First-principles data

With CCSD(T)//ωB97X-D3(BJ), we obtain for the gas-phase dissociative ionization e⁻ + SnMe3I → SnMe2I⁺ + CH3 + 2 e⁻ (remark: not checked against measurements) a reaction threshold energy from thermochemistry at 0 K of 9.73 eV.
With PBE0-D3(BJ)//ωB97X-D3(BJ), we obtain for the Rh(OH)⁺ + OH⁻ channel in the electron-impact ion-pair dissociation of gas-phase Rh(OH)2 (remark: not checked against measurements; a ground state's spin is unsure) a reaction threshold energy from thermochemistry at 0 K of 10.01 eV.
Calculations on TiCl4 adsorbed on bare W(110) (coverage 0.88 per nm², intact) with r2SCAN+rVV10 (remark: at best metastable, as a reacted form is lower in r2SCAN+rVV10) yield a deformation energy of the substrate of 0.31 eV, an E_def(adsorbate) of 3.23 eV, an interaction term of the adsorption energy, with adsorbate and surface in their deformed geometries of -7.32 eV, a nonlocal correlation contribution to the adsorption energy (dispersion) of -0.78 eV, a ΔZPVE upon adsorption of 0.01 eV and a highest harmonic ν̃ of the adsorbate of 332 cm-1.
With rev-vdW-DF2 on r2SCAN+rVV10 geometries, we obtain for the reaction Si-N + H2O → Si-OH + H-N of one molecule with one Si-N bond in hydrogenated amorphous silicon nitride (SiN:H) with 20% H (modelled as Si44N62H26) (at one 1.74 Å bond picked for a low transition state, with the attacked Si bonded to 4 N, and the leaving N to 1 H and 2 Si at angles of 115° and 124° to the bond) (remark: barely checked against measurements; the glass is a bond-switching model; probably about 0.2 eV too low, to judge by coupled cluster on molecules; the attacked bond doesn't fully break) a transition-state energy relative to the gas-phase molecule and pristine glass of 0.28 eV.
With r2SCAN, we obtain for heavily germanium-doped 3C-SiC (F-43m, doping concentration 3.0×10²¹ cm⁻³, 6.25% Si-site substitution) (without spin-orbit coupling, periodic arrangement of neutral dopant atoms, undoped bulk r2SCAN cell dimensions) (remark: not checked against measurements) a theoretical host bandgap before doping of 1.720 eV and a theoretical minimum filled-to-empty band gap E_gap of the doped material across the Brillouin-zone sampling points of 1.746 eV.
With transition-state theory on rev-vdW-DF2//r2SCAN+rVV10, we obtain for bis(ethylcyclopentadienyl)ruthenium adsorbed on a full inhibitor layer of butanal (bound by butanal → C4H7O* + ½ H2; 3.8 per nm²), less one molecule per cell, on bare Ru(0001) slab (10 Pa gas pressure, 1.57 nm² cell) (remark: not checked against measurements; the inhibitors move aside, over an unknown barrier; with estimated vibrations) a log10 of the equilibrium site occupancy (fraction of sites) by the intact molecule at 250 °C, neglecting reactions of -7.3.
With r2SCAN on r2SCAN+rVV10 geometries, we obtain for reacted benzaldehyde (turned into C7H7O (with H from the slab, on Si)) on H-terminated Si(100)-(2×1) (one H per dimer atom) (surface coverage 0.85 nm⁻²) (remark: other products may be lower) a ΔE_vac relative to the adsorbate-free surface of -0.13 eV.
With LAK on r2SCAN geometries, we obtain for a Zn atom (neighbours O at 1.97, 1.99 and 2.03 Å; H at 1.59 Å; nearest metal Zn at 2.75 Å; 1.59 Å from the defect) at an O vacancy holding one H (charge -1; as H on metal; the missing O was bonded to 1 In and 3 Zn; nearest metals Zn at 1.5 Å, Zn at 1.7 Å, Zn at 1.8 Å, Zn at 2.6 Å and Zn at 2.9 Å) in amorphous In-Zn oxide (In:Zn = 1:3) (remark: such values missed their lab check; a learned potential made the glass; metals trap two of the electrons, and in HSE06 such forms are almost never as stable as charge +1) a ⁶⁷Zn quadrupole coupling constant (C_Q) of -23.4 MHz and a ηQ of 0.17.
Calculations on Al substituting for Sc at the Σ11 (113)[1-10] symmetric tilt grain boundary in L12 Al3Sc (one antisite atom per 1.11 nm²) with PBEsol (remark: not checked against measurements) yield a Rice-Wang Δ(2γ_int) per antisite atom, negative if embrittling, with the antisite atom at its most stable site on either fracture surface of -0.25 eV.
With LAK on r2SCAN geometries, we obtain for an O atom (bonded to 3 Ga; 3.14 Å from the defect) at an O vacancy (charge +2; the missing O was bonded to 4 Ga; nearest metals Ga at 1.9 Å, Ga at 2.1 Å, Ga at 2.4 Å, Ga at 2.6 Å and Ga at 3.1 Å) in amorphous Ga2O3 (remark: such values missed their lab check; a learned potential made the glass) a ¹⁷O QCC (C_Q) of 5.01 MHz.
With r2SCAN, we obtain for oxygen interstitial in a TiN(001)/amorphous SiO2/TiN(001) sandwich with 1.7 additional oxygen atoms per nm² (N = 8.6×10¹³ cm⁻², 2.0 Å from the electrode's outermost plane at interface 1) (remark: one site in one model; not checked against measurements) an E_form (EF = electrode Fermi level, μ referenced to molecular O2) of -3.95 eV.
With RPBE + transition-state theory with a kT/h prefactor, we obtain for near-interfacial oxygen vacancy in the GeO2/Ge(001) system (0.6 Å into the amorphous GeO2 from interface 1, total charge 0, reaction: Ge-Ge + H2 → Ge-H + H-Ge) (remark: one path at one site in one model; the bonds that change differ from those named; may include a change elsewhere in the stack; not checked against measurements) a common logarithm of the forward rate coefficient in s⁻¹, with zero-point correction, at 125 °C of 3.3, a common logarithm of the forward rate coefficient in s⁻¹, with zero-point correction, at 400 °C of 7.5, a log10 kr (s⁻¹, ZPE-corrected, T = 125 °C) of -1.9 and a log10 kr (s⁻¹, ZPE-corrected, T = 400 °C) of 4.4.
Calculations on a Ga atom (neighbours O at 1.82, 1.85 and 1.86 Å; nearest metal Zn at 3.05 Å; 3.14 Å from the defect) with the most spin in its sphere at an O vacancy (charge +1; the missing O was bonded to 2 In and 1 Ga; nearest metals In at 2.4 Å, In at 2.5 Å, Ga at 3.1 Å, Ga at 3.1 Å and In at 3.5 Å) in amorphous InGaZnO4 of low density (5.24 g/cm³) with LAK on r2SCAN geometries (remark: a learned potential made the glass; this form is never the stable one in HSE06) yield a spin-up minus spin-down s-electron count in the atomic PAW sphere of 0.100 electrons, an α minus β p-electron population in the atom's PAW sphere of 0.099 electrons and a d contribution to the atomic spin moment inside the PAW sphere of 0.008 electrons.
Calculations on polar orthorhombic (Pca21) Hf0.5Zr0.5O2 with Mg on 3.12% of the cation sites and compensating vacancies on 1.56% of the O sites ((001) film at +2% biaxial strain, one quasi-random Zr16Hf15MgO63 cell, uniform polarization reversal with oxygen crossing the cation planes, through Pbcm) with HSE06 on r2SCAN+rVV10 geometries yield a theoretical energy band gap (at the transition state) of 4.80 eV.
Calculations on 4H-SiC (space group P6₃mc) in which Al replaces 2.08% of the Si atoms (1.0×10²¹ cm⁻³) (neutral dopant in a periodic supercell, hexagonal site with 4 C neighbors, undoped r2SCAN lattice parameters, 3m site symmetry, without SOC) with r2SCAN (remark: not checked against measurements; another form is close in energy, and other methods may prefer it) yield a number of mobile holes per impurity atom of 1.
Calculations on a free-standing (010) slab of polar orthorhombic (Pca21) Hf0.5Zr0.5O2 with 8 cation layers (polar c axis, alternating Hf/Zr planes, 2 × (O → 2 F) per 27 Å² surface cell on each side) with r2SCAN+rVV10 (remark: the same calculation in HSE06 missed its lab check; the k-mesh can miss a band edge) yield a depth of the bulk valence band maximum below the average of the two surface vacuum levels of 7.81 eV.